DFT results

TASK predicts that Ti substituting for Si close to the interface of SiO2 with the polar 4H-SiC surfaces (1.3 Å into the 4H-SiC from interface 2, the C face, (000-1), of 4H-SiC against SiO2, at a site bonded to 4 C) (remark: one site in one model; shallow levels aren't counted; includes a wider rearrangement of the stack; its depth differs with its charge) has a thermodynamically stable charge state with EF at the 4H-SiC valence band maximum of 0.00 e and a stable defect charge in the n-type limit (EF = E_CBM) of 4H-SiC of -2 e.